Computed values

orthorhombic Sc2TiO5 (Cmcm, no. 63) by rigid-ion Morse (force field) => volume 12.7 Å³/atom
cubic Ru7Cu (Fm-3m, no. 225) by WC => volume 13.3 Å³/atom
orthorhombic MgSn2Bi2 (Cmc21, no. 36) by DFT-PBEsol => volume 28.0 Å³/atom
trigonal Y2ZrRh3 (P-3m1, no. 164) by DFT-PBEsol => volume 18.7 Å³/atom